When LuCuZn3Te5 [P3m1] is calculated with r2SCAN meta-GGA, the ρ is 6.34 g/cm³, the signed distance to the hull of all other phases (positive above) is 19 meV atom⁻¹ and the cohesive energy is 3.12 eV/atom.
We ran r2SCAN meta-GGA on C14 Laves phase Na2Ba [P63/mmc] and found that its ρ is 2.15 g/cm³, its signed distance to the hull of all other phases (positive above) is -4 meV atom⁻¹, its cohesive energy is 1.42 eV/atom and its density of states at the Fermi level is 0.70 per eV per atom.
We ran DFT (PBE) on Cs3KPd [#221] and found that its ρ is 2.52 g/cm³, its signed distance to the hull of all other phases (positive above) is 70 meV atom⁻¹, its cohesive energy is 1.28 eV/atom and its density of states at the Fermi level is 0.06 per eV per atom.
We ran DFT (PBE) on ScHf2B2O [#65] and found that its ρ is 9.65 g/cm³, its signed distance to the hull of all other phases (positive above) is 80 meV atom⁻¹, its cohesive energy is 6.84 eV/atom and its density of states at the Fermi level is 0.22 per eV per atom.
When CsBi2BS5 [#11] is calculated with r2SCAN+rVV10, the ρ is 5.13 g/cm³, the signed distance to the hull of all other phases (positive above) is 74 meV atom⁻¹ and the cohesive energy is 3.70 eV/atom.
When β′-LiNiPO4 is calculated with r2SCAN+U, the ρ is 3.99 g/cm³ and the signed distance to the hull of all other phases (positive above) is -28 meV atom⁻¹.
We ran r2SCAN meta-GGA on SrRuVO5 [#15] and found that its ρ is 5.06 g/cm³, its cohesive energy is 5.71 eV/atom and its density of states at the Fermi level is 0.225 per eV per atom.
We ran DFT (PBE) on CaHfSiO5 [#2] and found that its ρ is 5.20 g/cm³, its signed distance to the hull of all other phases (positive above) is 7 meV atom⁻¹ and its cohesive energy is 6.74 eV/atom.
We ran r2SCAN meta-GGA on Zr2Pt5In4 [#156] (non-spin-polarized) and found that its ρ is 12.71 g/cm³, its cohesive energy is 5.28 eV/atom and its density of states at the Fermi level is 0.383 per eV per atom.
When Cs6Pd2Pt [#164] is calculated with DFT (PBE), the ρ is 4.46 g/cm³ and the cohesive energy is 1.89 eV/atom.
We ran DFT (PBEsol) on SmNiBi [#216] and found that its ρ is 10.27 g/cm³.
We ran r2SCAN meta-GGA on Th2N2Te [#164] and found that its ρ is 9.35 g/cm³, its signed distance to the hull of all other phases (positive above) is 83 meV atom⁻¹ and its cohesive energy is 6.74 eV/atom. In the lab, Th2N2Te (U2N2Sb type, I4/mmm) shows a density of 9.44 g/cm³ (X-ray density, X-ray diffraction).
When Li11Co2N7 [#1] is calculated with r2SCAN meta-GGA, the ρ is 2.58 g/cm³ and the cohesive energy is 3.40 eV/atom.
We ran r2SCAN meta-GGA on Cs2P4O11 [#5] and found that its ρ is 3.01 g/cm³ and its cohesive energy is 5.02 eV/atom.
When ScCrS3 [#148] is calculated with r2SCAN meta-GGA, the ρ is 3.36 g/cm³, the signed distance to the hull of all other phases (positive above) is 57 meV atom⁻¹ and the cohesive energy is 4.84 eV/atom.
We ran r2SCAN+U on Sr3Cr10O16 [#11] and found that its ρ is 5.40 g/cm³ and its signed distance to the hull of all other phases (positive above) is 139 meV atom⁻¹.
When LiVMoO6 [#8] is calculated with r2SCAN meta-GGA, the ρ is 3.96 g/cm³, the signed distance to the hull of all other phases (positive above) is 11 meV atom⁻¹ and the cohesive energy is 5.53 eV/atom.
When MnAu2 [#62] is calculated with r2SCAN meta-GGA, the ρ is 14.77 g/cm³, the signed distance to the hull of all other phases (positive above) is 51 meV atom⁻¹, the cohesive energy is 3.61 eV/atom and the density of states at the Fermi level is 0.36 per eV per atom. In the lab, MnAu2 (body-centred tetragonal, I4/mmm) shows a density of 15.33 g/cm³ (powder, Debye-Scherrer X-ray diffraction).
We ran r2SCAN meta-GGA on Cu3S2 [F-43m] and found that its ρ is 5.34 g/cm³, its signed distance to the hull of all other phases (positive above) is 18 meV atom⁻¹, its cohesive energy is 3.77 eV/atom and its density of states at the Fermi level is 0.70 per eV per atom.
When Sm(OH)F2·H2O [#8] is calculated with vdW-DF-cx, the ρ is 4.27 g/cm³ and the signed distance to the hull of all other phases (positive above) is 61 meV atom⁻¹.
We ran r2SCAN meta-GGA on LuCuSi [#186] and found that its ρ is 8.63 g/cm³, its signed distance to the hull of all other phases (positive above) is -49 meV atom⁻¹, its cohesive energy is 4.99 eV/atom and its density of states at the Fermi level is 0.17 per eV per atom.
When Mn3Se4 [#2] is calculated with r2SCAN meta-GGA, the ρ is 5.38 g/cm³, the cohesive energy is 3.63 eV/atom and the density of states at the Fermi level is 0.111 per eV per atom.
We ran r2SCAN+rVV10 on HgMn2Te2 [#139] and found that its ρ is 6.44 g/cm³, its signed distance to the hull of all other phases (positive above) is 53 meV atom⁻¹ and its cohesive energy is 2.94 eV/atom.
We ran r2SCAN meta-GGA on Ca2NiO4 [#139] and found that its ρ is 4.27 g/cm³, its signed distance to the hull of all other phases (positive above) is 66 meV atom⁻¹, its cohesive energy is 5.12 eV/atom and its density of states at the Fermi level is 0.49 per eV per atom.
We ran r2SCAN meta-GGA on MnAs2 [Pnnm] and found that its ρ is 6.13 g/cm³, its signed distance to the hull of all other phases (positive above) is 21 meV atom⁻¹, its cohesive energy is 3.27 eV/atom and its density of states at the Fermi level is 0.31 per eV per atom.
When TlFe2S3 [Cmcm] is calculated with r2SCAN meta-GGA, the ρ is 5.02 g/cm³ and the signed distance to the hull of all other phases (positive above) is -20 meV atom⁻¹. Experiment gives TlFe2S3 (picotpaulite) a density of 5.23 g/cm³.
We ran r2SCAN meta-GGA on KCuMn2F6 [#155] and found that its ρ is 4.02 g/cm³, its signed distance to the hull of all other phases (positive above) is 155 meV atom⁻¹ and its cohesive energy is 4.17 eV/atom.
We ran r2SCAN meta-GGA on Cd2Pt3O8 [#12] and found that its ρ is 10.23 g/cm³ and its cohesive energy is 4.01 eV/atom.
When BaZrF6 [#225] is calculated with r2SCAN meta-GGA, the ρ is 2.90 g/cm³, the signed distance to the hull of all other phases (positive above) is 82 meV atom⁻¹ and the cohesive energy is 5.72 eV/atom.
We ran r2SCAN meta-GGA on Ti2Ta2AlC3 MAX phase and found that its ρ is 8.63 g/cm³, its signed distance to the hull of all other phases (positive above) is 31 meV atom⁻¹ and its density of states at the Fermi level is 0.53 per eV per atom.
When ThWO2N2 [I41] is calculated with r2SCAN+rVV10, the ρ is 9.69 g/cm³, the signed distance to the hull of all other phases (positive above) is 194 meV atom⁻¹ and the cohesive energy is 7.20 eV/atom.
We ran r2SCAN+U on CoO [P42/mnm] and found that its ρ is 4.97 g/cm³. When CoO (cubic, Fm-3m) is measured, the density is 6.45 g/cm³ (298 K).